Computed values

- isolated Ru adatom on Ag(111) under 1.5% biaxial compressive strain: r2SCAN+rVV10 (remark: not checked against measurements) minimum activation energy for surface diffusion by hopping 0.032 eV
- amorphous InGaZnO4, H atom (neighbours Zn at 1.53 Å (which has 2 O); nearest O at 2.53 and 2.85 Å) at an O vacancy holding one H (charge 0; as H on metal; the missing O was bonded to 1 Ga and 2 Zn; nearest metals Zn at 1.8 Å, Ga at 1.9 Å, Zn at 2.0 Å, Zn at 2.7 Å and Zn at 3.3 Å): HSE06 on r2SCAN geometries (remark: not checked against measurements; a learned potential made the glass; it may ionize in a larger cell; this form is never the stable one in HSE06) ¹H isotropic hyperfine coupling constant 139 MHz, ¹H HFCC (smallest-magnitude principal component) 136 MHz, ¹H hyperfine interaction along the principal axis of second-strongest coupling 138 MHz, principal ¹H hyperfine coupling constant of greatest magnitude 144 MHz
- rhombohedral LaAlO3 [R-3c], F_O–N_O center, in its lowest form at each charge: HSE (remark: rough, as the host's stress is far from linear; the supercell may bias an open shell's anisotropy; not checked against measurements) ΔE^f (q = +1, EF = Ev, hydrostatic, ΔV/V0 = -1.5%) 67 meV, ΔE^f (q = +1, EF = Ev, hydrostatic, ΔV/V0 = +1.5%) -68 meV, strain-induced shift in formation energy under +2% in-plane biaxial strain on (001), q = +1, EF = E_VBM -88 meV, strain-induced shift in formation energy for the lowest-energy defect orientation, uniaxial stress along [100], -1% strain, q = +1, EF = E_VBM 73 meV, strain-induced shift in formation energy for the lowest-energy defect orientation, uniaxial stress along [100], +1% strain, q = +1, EF = E_VBM -12 meV
- Mo atom inserted into amorphous Ti37Al27C36, relaxed from the largest voids, mean over sites: PBEsol on r2SCAN geometries (remark: not checked against measurements; a learned potential made the glass; an estimate, as the glass settled further at some sites) dissolution energy relative to bulk Mo 0.23 eV
- bare (100)-oriented TiN surface, ordered monolayer of the thiol C6HF5S (R-SH → RS* + ½ H2, R = pentafluorophenyl): BEEF-vdW on rev-vdW-DF2 geometries (remark: not checked against measurements; a small difference, which magnifies errors) grafting energy per additional molecule between grafting densities of 2.80 and 3.20 nm⁻² (negative = favourable) -1.0 eV, grafting energy per additional molecule between grafting densities of 3.20 and 3.74 nm⁻² (negative = favourable) -1.1 eV
- amorphous In-Ga-Zn oxide (In:Ga:Zn = 10:1:1), In atom (bonded to 6 O; 3.70 Å from the defect) at an O vacancy holding one H (charge +1; as H on metal; the missing O was bonded to 2 Ga and 1 Zn; nearest metals Ga at 1.8 Å, Zn at 1.9 Å, Ga at 2.8 Å, Ga at 3.2 Å and In at 3.5 Å): r²SCAN (remark: not checked against measurements; a learned potential made the glass; without the cell's charged background, about 0.2 eV higher per unit of positive charge; with the core hole its sign may differ) initial-state contribution to the In 1s binding energy shift from the average over In atoms in the defect-free film -0.07 eV, defect-induced initial-state shift in the In 1s binding energy of the same atom 0.17 eV
- amorphous In-Ga-Zn oxide (In:Ga:Zn = 3:1:1), O atom (neighbours Zn at 1.99 Å (which has 4 O), In at 2.15 Å (5 O), In at 2.15 Å (5 O), In at 2.17 Å (6 O); 2.56 Å from the defect) at an O vacancy (charge 0; the missing O was bonded to 4 In; nearest metals In at 1.8 Å, In at 2.1 Å, In at 2.4 Å, In at 2.6 Å and In at 3.8 Å): r²SCAN (remark: such values missed their lab check; a learned potential made the glass) oxygen-17 quadrupolar coupling C_Q 2.66 MHz, quadrupole asymmetry parameter η 0.37
- monoclinic Ga2O3, N_O–v_Ga center, on the Ga site with 4 O neighbours at a mean 1.84 Å and the O site with 3 Ga neighbours at a mean 1.87 Å, net spin 0 μB at charge +2 and 1 μB at charge +1: HSE (remark: one charge is never the lowest (negative U); the same atoms are lower as another defect; it has rearranged away from the named sites) total mass-weighted distortion ΔQ (+2/+1) 2.88 amu^½ Å, largest atomic displacement between the +2 and +1 charge states 0.20 Å
- hexagonal La2O3, Bi_La, charge +1, spin 1/2, about C3v symmetry, nucleus: O with 1 Bi at 2.14 Å and 3 La at 2.48 to 2.61 Å, with the most spin, mean of 3 alike: HSE (remark: this charge is never the stable one) a_iso(¹⁷O) -32.9 MHz, axial component of the ¹⁷O hyperfine tensor, (A∥ − A_iso)/2 -31.9 MHz, quadrupolar coupling constant χ of oxygen-17 -6.24 MHz, η 0.00, net spin within the atom's Voronoi cell 0.194 electrons, Ns↑ − Ns↓ in the atom's PAW sphere 0.005 electrons
- CH3CH(CH3)OH coadsorbed with acac on Ru(0001) (acac preadsorbed at 2.5 nm⁻²), 1.59 nm² cell, acac: acetylacetonate: optB88-vdW//rev-vdW-DF2 (remark: the same calculation in rev-vdW-DF2 missed its lab check on clean surfaces; the clean surface's cell may differ in width) weakening of adsorption relative to the clean surface (positive if weaker) -0.16 eV
- amorphous Ga-Zn-O with Ga:Zn = 5:1, O atom (bonded to 2 Ga and 1 Zn; 3.67 Å from the defect) at an O vacancy (charge +2; the missing O was bonded to 4 Ga; nearest metals Ga at 2.0 Å, Ga at 2.1 Å, Ga at 2.3 Å, Ga at 2.4 Å and Ga at 3.6 Å): LAK on r2SCAN geometries (remark: such values missed their lab check; a learned potential made the glass) oxygen-17 quadrupolar coupling C_Q 5.28 MHz
- NbAl3 [I4/mmm], Mg on Al's site, the lowest of the inequivalent sites: r²SCAN partial charge on magnesium from Bader analysis 1.51 e, atomic magnetic moment of magnesium 0 Bohr magnetons, V_rel 4.2 Å^3, shortest Mg-Nb interatomic distance 2.77 Å, shortest Mg-Al interatomic distance 2.88 Å
- hydroxylated m-HfO2(-111) slab carrying 2.3 terminal OH and 2.3 bridging OH groups per square nanometre, reaction O-H* + ZrI4 → O-ZrI3* + HI (first ligand exchange), 1.31 nm² cell: rev-vdW-DF2//r2SCAN+rVV10 (remark: not checked against measurements; includes a rearrangement of the surface; other bonds change too; that state lies past the path's highest saddle) adsorption energy E_ads of the reactant (negative = exothermic) -2.48 eV
- 4H-SiC [P6_3mc], Ga_C, 4H polytype, hexagonal (h) C site, neutral, 1 unpaired electron, 1e20 defects/cm³: r2SCAN + T-matrix and Boltzmann transport (remark: this method missed its lab check; leaves out scattering by the defect's spin or reorientation; rough, as its electronic state depends on the k-points) average phonon-defect relaxation rate 1/τ at 2 THz, force-constant change only 1.7 ns⁻¹, average phonon-defect relaxation rate 1/τ at 3 THz, force-constant change only 11 ns⁻¹, average phonon-defect relaxation rate 1/τ at 4 THz, force-constant change only 52 ns⁻¹, average phonon-defect relaxation rate 1/τ at 6 THz, force-constant change only 180 ns⁻¹, average phonon-defect relaxation rate 1/τ at 8 THz, force-constant change only 250 ns⁻¹, average phonon-defect relaxation rate 1/τ at 12 THz, force-constant change only 120 ns⁻¹
- the reaction Al(CH3)2Cl* → Al(CH3)Cl* + CH3* on Al-terminated RuAl(100) precovered with 13.0 F per nm², 1.07 nm² cell: harmonic transition-state theory on rev-vdW-DF2 (remark: this method missed its lab check on clean surfaces' barriers; the barrier may be too high, as the path starts above the reactants' lowest state; the surface itself rearranges; the layer rearranges into a higher form than its reference, and a lower one may exist; any barrier to entering the layer is left out; may be too fast, as any rise to the separated fragments isn't counted) log10 of the reactive sticking coefficient at 300 °C, neglecting site blocking by the layer -0.7
- subsurface interstitial B under the Cu(100) surface, 1.7 B atoms/nm², most stable site 2.15 to 4.3 Å deep: r2SCAN+rVV10 on rescaled rev-vdW-DF2 geometries (remark: the same calculation in rev-vdW-DF2 missed its lab check on pure metals) absorption energy of B relative to BH3(g) − 3/2 H2(g) (negative = exothermic) 0.65 eV, energy difference ΔE with respect to B at the surface adsorption site 0.80 eV